Within r²SCAN, an O atom (bonded to 3 In and 1 Ga; 2.62 Å from the defect) at an O vacancy (charge +2; the missing O was bonded to 4 In; nearest metals In at 2.1 Å, In at 2.2 Å, In at 2.6 Å, In at 2.9 Å and In at 3.5 Å) in amorphous indium gallium zinc oxide with an atomic ratio of In:Ga:Zn = 2:1:1 (remark: not checked against measurements; a learned potential made the glass; without the cell's charged background, about 0.2 eV higher per unit of positive charge; with the core hole its sign may differ) is found to have an initial-state O 1s binding-energy shift (relative to its element's mean in the defect-free film) of 0.17 eV and an initial-state O 1s binding-energy shift (relative to the same atom without the defect) of 0.09 eV.
the loss of H from cyclo[CH2CHCHCHCHCH](a) to yield C6H6(a) + H(a) on Ru(0001) was studied in harmonic transition-state theory on RPBE//rev-vdW-DF2, where its log10 of the forward rate constant in s⁻¹ (200 °C) equals 8.5, its log10 of the forward rate constant in s⁻¹ (300 °C) equals 9.4, its log10 of the forward rate constant in s⁻¹ (400 °C) equals 10.0 and its log10 of the backward rate constant in s⁻¹ (300 °C, per site at unit coverages) equals 3.6.
Within PBEsol ΔSCF on r2SCAN+rVV10 geometries, a surface Mo atom (bonded to 10 Mo, and to C of the adsorbate; level with the adsorbate-free surface's top heavy atom; one of 2 alike) beside the adsorbed product of the step OMe* → O* + CH3* (earlier: OMe is adsorbed alone) on clean Mo(110) surface (adsorbed at an areal density of 0.89/nm²) (remark: the product may have lower forms) is found to have a core-level Mo 3d5/2 binding energy (from the Fermi level, calibrated to one measured line) of 227.76 eV and a core-level Mo 3d5/2 binding-energy shift (relative to the substrate's own line) of -0.14 eV.
CH2NH(ads) on RuAl(100) with Al termination was studied in optB88-vdW//rev-vdW-DF2 (remark: the same calculation in rev-vdW-DF2 missed its lab check on binding energies), where its harmonic free energy of adsorption at 10 Pa (200 °C) equals -0.50 eV, its harmonic free energy of adsorption at 10 Pa (300 °C) equals -0.23 eV and its harmonic free energy of adsorption at 10 Pa (400 °C) equals 0.03 eV.
The reaction O-SiH(NMe2)2* + H2O → O-SiH(NMe2)(OH)* + HNMe2 (co-reactant's ligand exchange; following O-H* + SiH(NMe2)3 → O-SiH(NMe2)2* + HNMe2; the grafted Si is bonded to one O of the surface) on amorphous SiO2 with 4.1 OH/nm² (1.45 nm² slab cell) was studied in transition-state theory on HSE06-D3(BJ)//r2SCAN+rVV10 (remark: r2SCAN+rVV10 missed its lab check on barriers; a higher saddle may lie on the way; one patch of a glass that a learned potential made), where its log10 of the rate of crossing the barrier in s⁻¹ (from the gas at 1 Torr, per free site, 100 °C) equals 1.9, its log10 of the rate of crossing the barrier in s⁻¹ (from the gas at 1 Torr, per free site, 200 °C) equals 2.1, its log10 of the rate of crossing the barrier in s⁻¹ (from the gas at 1 Torr, per free site, 300 °C) equals 2.3, its log10 of the rate of crossing the barrier in s⁻¹ (from the gas at 1 Torr, per free site, 400 °C) equals 2.5, its log10 of the rate constant of crossing the barrier in s⁻¹ (from the adsorbed state, 100 °C) equals 6.3 and its log10 of the rate constant of crossing the barrier in s⁻¹ (from the adsorbed state, 200 °C) equals 7.8.
a single Ru adatom on Cu(110) under 3% of biaxial tension was studied in transition-state theory on RPBE with r2SCAN+rVV10's prefactor (remark: not checked against measurements; the adatom is metastable, as it's lower once it enters or rearranges the surface), where its rate per path of hopping in the second easiest direction (25 °C) equals 2.3e-14 s⁻¹, its rate per path of hopping in the second easiest direction (100 °C) equals 4.1e-09 s⁻¹, its rate per path of hopping in the second easiest direction (250 °C) equals 0.0039 s⁻¹ and its rate per path of hopping in the second easiest direction (400 °C) equals 8.2 s⁻¹.
the Si-terminated fluorite NiSi2(111) / C11b WSi2(110) junction (bottom-up layer order, 4:3 surface-cell ratio, up to 1.6% applied strain, close-packed rows parallel) was studied in PBEsol (remark: the same calculation in r2SCAN missed its lab check; an idealized interface), where its work of adhesion (between the lower NiSi2 and the upper WSi2) equals 2.44 J/m².
The band of the Si-H stretch of SiH bonded to three Si (3 modes per cell) at the reacting site after the step Si-H* + MoO2Cl2 → Si-MoO2Cl* + HCl on (111) face of silicon with one hydrogen atom chemisorbed on each outermost atom (lateral cell size 1.2 nm²) was studied in rev-vdW-DF2 (remark: the product may have lower forms), where its mean length of the stretching bonds equals 1.504 Å.
Within HSE06, a nearest-neighbor Vac_Si–F_O pair in sinoite (disilicon dinitride oxide) (charge -2, spin 1/2, about C1 symmetry, nucleus: F with 1 Si at 1.58 Å, part of the defect, 3.0 Å from the atom with the most spin) is found to have a net spin on the atom (in its Voronoi cell) of 0.001 electrons and a net p spin on the atom (in its PAW sphere) of 0.001 electrons.
Within CCSD(T)//PBE0-D3(BJ), the gas-phase reaction CH2CHC(O)CHCHCCH → CHCCHCHCO + CH2CH (remark: not checked against measurements) is found to have a reaction enthalpy at 298 K of 372.0 kJ/mol.
O-precovered Rh(111) (6.0 × 10¹⁴ O cm⁻²): O2* → 2 O* (simulation cell of 1.01 nm² in the surface plane) was studied in rev-vdW-DF2, where its O-O distance in the transition state (breaking bond) equals 1.75 Å, its magnitude of the transition state's imaginary frequency (rigid slab) equals 378 cm-1, its net Bader charge on the adsorbate in the transition state equals -0.84 e and its zero-point correction to the forward barrier equals -0.03 eV.
Within rev-vdW-DF2, the elementary step MoO2Cl2(ads) + Si(ads) → MoO2Cl(ads) + SiCl(ads) on the Si-terminated (110) surface of Mo5Si3 (remark: this method puts whole depositions too far uphill) is found to have a reaction energy (each species adsorbed separately) of -0.64 eV.
Mo(NH3)Cl3_ads → MoCl3_ads + NH3_ads on Mo2N(001) (β phase, Mo/N surface termination) was studied in optB88-vdW//rev-vdW-DF2 (remark: this method puts whole depositions too far uphill; the program warned about an electronic state), where its reaction energy (each species adsorbed separately) equals 0.12 eV.
isolated Cr atom on free-standing monolayer 1H-MoS2 containing a tilt grain boundary of misorientation angle 21.8° made of 5- and 7-membered rings with Mo-Mo homoelemental bonds (in its adsorbed configuration) was studied in r2SCAN+rVV10, where its Bader charge of Cr equals 0.94 e, its Hirshfeld moment of Cr equals 3.42 μB, its net spin moment equals 4 μB, its shortest Cr-S distance equals 2.27 Å and its shortest Cr-Mo distance equals 2.66 Å.
An O atom (bonded to 2 Ga and 2 Zn; 2.49 Å from the defect) at an O vacancy holding one H (charge -1; as H on metal; the missing O was bonded to 2 Ga and 1 Zn; nearest metals Ga at 1.6 Å, Zn at 1.7 Å, Ga at 2.1 Å, Ga at 3.1 Å and Zn at 3.5 Å) in amorphous InGaZnO4 (cooled at 3 K/ps) was studied in r²SCAN (remark: not checked against measurements; a learned potential made the glass; it may ionize in a larger cell; metals trap two of the electrons, and in HSE06 such forms are almost never as stable as charge +1; without the cell's charged background, about 0.2 eV higher per unit of positive charge; with the core hole its sign may differ), where its initial-state O 1s binding-energy shift (relative to its element's mean in the defect-free film) equals 0.08 eV and its initial-state O 1s binding-energy shift (relative to the same atom without the defect) equals -0.30 eV.
the gas-phase reaction Ga(CF3)⁺ → Ga + CF3⁺ was studied in ωB97M-V//ωB97X-D3(BJ) (remark: not checked against measurements), where its dissociation energy at 0 K equals 3.23 eV.
The reaction Ru(dmbd)(CO)3 → Ru(dmbd)(CO)2* + CO* (Ru(dmbd)(CO)3 = tricarbonyl(2,3-dimethylbutadiene)ruthenium) at a full inhibitor layer of butylphosphonic acid (bound by BuPO3H2 → PC4H10O3* + ½ H2; 5.6 per nm²), less one molecule per cell, on bare TiN(100) surface (at a gas pressure of 10 Pa, in a 1.78 nm² simulation cell) was studied in transition-state theory on rev-vdW-DF2//r2SCAN+rVV10 (remark: not checked against measurements; from a constrained structure, not a true saddle; with estimated vibrations), where its log10 of the reaction probability per collision (250 °C) equals -49.7.
Within r²SCAN, O-deficient site (V_O) with added F close to the a-HfO2/a-InGaZnO4 interface (distance from interface 1 into the amorphous InGaZnO4: 2.4 Å) (remark: one site in one model; includes a wider rearrangement of the stack; a lower structure may be missing; not checked against measurements) is found to have a binding energy (positive if bound) relative to interstitial F 5.0 Å into the amorphous InGaZnO4 (Fermi level at the VBM of amorphous InGaZnO4) of 1.42 eV, a binding energy (positive if bound) relative to interstitial F 5.0 Å into the amorphous InGaZnO4 (Fermi level at mid-gap of amorphous InGaZnO4) of 1.42 eV and a binding energy (positive if bound) relative to interstitial F 5.0 Å into the amorphous InGaZnO4 (Fermi level at the CBM of amorphous InGaZnO4) of 1.42 eV.
A Ga atom (bonded to 4 O; 3.38 Å from the defect) at an O vacancy (charge 0; the missing O was bonded to 1 In and 2 Ga; nearest metals Ga at 1.3 Å, Ga at 1.7 Å, In at 2.5 Å, Ga at 3.1 Å and Ga at 3.4 Å) in amorphous indium gallium zinc oxide with an atomic ratio of In:Ga:Zn = 1:4:1 was studied in LAK on r2SCAN geometries (remark: such values missed their lab check; a learned potential made the glass), where its quadrupole coupling C_Q of ⁷¹Ga equals 17.6 MHz.
Within r2SCAN+rVV10, Hf(NMe2)4 adsorbed on hydroxylated monoclinic HfO2(-111), with 2.3 terminal OH and 2.3 bridging OH per nm² (not dissociated, surface concentration 0.76E14 cm-2) (remark: at best metastable, as a reacted form is lower in r2SCAN+rVV10) is found to have a shortest bond from adsorbate N to surface Hf of 2.35 Å, a shortest bond from adsorbate Hf to surface O of 2.14 Å, a shortest hydrogen bond (O-H···N, from the surface's H to the acceptor) of 1.75 Å, a largest change in Hf-N bond length on adsorption of 0.300 Å, a largest change in C-N bond length on adsorption of 0.038 Å and a largest change in C-H bond length on adsorption of -0.011 Å.
polar orthorhombic (Pca21) Hf0.5Zr0.5O2 with Al on 6.25% of the cation sites and compensating vacancies on 1.56% of the O sites ((111) film at +1% biaxial strain, one quasi-random Hf15Zr15Al2O63 cell) was studied in LDA (remark: not checked against measurements), where its mean static permittivity (at fixed strain) equals 25.6, its static permittivity normal to the film (at fixed strain) equals 27.0, its mean optical permittivity equals 5.21, its static permittivity along the long axis a (at fixed strain) equals 20.8, its static permittivity along b (at fixed strain) equals 26.4 and its static permittivity along the polar axis c (at fixed strain) equals 29.7.
Within rev-vdW-DF2, C-substituted IrSi(011) (Si-terminated, one Si → C, site depth 1.5 Å) (b < a < c setting) is found to have a height of C above the clean surface's top atoms of -1.60 Å, a displacement of C from the lattice site of 0.68 Å, a distance from C to the nearest Ir of 1.98 Å, a Bader charge of C of -0.46 e and a largest displacement of a host atom of 0.89 Å.
Within ωB97M-V/SMD//B3LYP-D4, the oxidative reaction of H2O2 with the Ge–H bond of Ge(SiH3)2F–H (a molecular model of SiGe) in aqueous medium (3 additional H2O treated explicitly, etchant at 1 mol dm⁻³, oxidation in one elementary step as an alternative to the lowest route found) (remark: this method missed its lab check; probably too high, as this functional overestimates saddles with a long O-O bond; ωB97M-V's barriers for Ge and SiGe are far above those from measured etch rates) is found to have a Gibbs energy barrier at 25 °C (largest rise from the reactants or any minimum reached first) of 162.3 kJ/mol.
Within LAK + Boltzmann transport with a constant relaxation time, L21 GaNbNi2 (after r2SCAN structural relaxation) (remark: the same calculation in r2SCAN missed its lab check on Hall coefficients for a constant mean free path; the lattice has imaginary phonons at 295 K in one or more functionals) is found to have an ordinary weak-field Hall coefficient at 295 K (negative if electron-like) of 1.66 ×10⁻¹⁰ m³/C.
the reaction Sc(acac)3(g) + 3 [Al(CH3)2Cl]2(g) → Al3Sc(s) + 3 Al(acac)Cl2(g) + 4 CH3CCH(g) + 10 H2(g) (acac: acetylacetonate) was studied in rev-vdW-DF2 (remark: this method missed its lab check, putting depositions too far uphill), where its electronic reaction energy equals 13.62 eV, its reaction free energy with each gas at 1 bar (200 °C) equals 4.41 eV, its reaction free energy with each gas at 1 bar (300 °C) equals 2.88 eV and its reaction free energy with each gas at 1 bar (400 °C) equals 1.35 eV.
Within BEEF-vdW on rescaled rev-vdW-DF2 geometries, nitrogen ingress at the (111) face of iridium (5.2 at./nm² of adsorbed N (3 per simulation cell), surface-to-subsurface migration of the weakest-bound atom between its most stable sites, final depth up to 2.15 Å, others as surface spectators) (remark: not checked against measurements; metastable, as a structure with two adatoms bonded lies lower) is found to have an overall barrier (without zero-point energy) of 2.26 eV.
polar orthorhombic (space group No. 29) Hf0.5Zr0.5O2 co-substituted with Y (3.12% of cation sites) and Sc (3.12% of cation sites) plus compensating O-site vacancies (1.56% of O sites) (zero external stress, single Hf15Zr15YScO63 SQS cell, concerted ferroelectric switching via tetragonal geometry) was studied in r²SCAN (remark: not checked against measurements), where its switching barrier equals 47.9 meV per formula unit, its energy of the reversed state relative to the start, with the dopants left in place equals 10.2 meV per formula unit and its spontaneous polarization (half the charge switched along c) equals 48.0 μC/cm².
Within r2SCAN with HSE06 band edges, a C_As center in zinc-blende gallium arsenide (each chemical potential set to the energy per atom of the pure element) (remark: not checked against measurements) is found to have a formation energy with Fermi level in mid gap of 2.44 eV and a most stable charge with Fermi level in mid gap of -1 e.
Within HSE06-D3(BJ)//r2SCAN+rVV10, the etch step (*N)2SiF2 + H2O(g) → (*N)SiF2(OH) + *NH (H2O breaking the Si-N back bond; once the site has reacted with 1 HF) on amorphous Si3N4 with 4.3 F and 4.3 NH per nm² (starting geometry around one Si atom: Si-F bonds of 1.58 and 1.58 Å, Si-N bonds of 1.73 and 1.74 Å, in a cell of 1.16 nm²) (remark: r2SCAN+rVV10 missed its lab check on barriers; its edge-sharing tetrahedra may be unusually reactive; one patch of a glass that a learned potential made; one site of one small amorphous model; the surface is metastable, as it has a lower form) is found to have an activation barrier (from the adsorbed state) of 1.51 eV, a transition-state energy (relative to the separated reactants) of 1.03 eV and a reverse barrier of 1.66 eV.
Within RPBE, the Σ29 (730)[001] symmetric tilt grain boundary in bcc W (remark: the same calculation in r2SCAN missed its lab check) is found to have a grain boundary energy of 2.621 J/m².
Within PBE0-D3(BJ)//ωB97X-D3(BJ), the gas-phase dissociative electron attachment e⁻ + Zn(OH)(dmap) → Zn(OH)⁻ + dmap (dmap: 1-dimethylamino-2-propoxo) (remark: not checked against measurements) is found to have a thermochemical threshold energy at 0 K of 2.50 eV.
Within ωB97X-D3(BJ), gaseous Al(nPr)Cl2⁻ (doublet, anion of: dichloro(propyl)aluminium) is found to have a zero-point energy of 2.609 eV.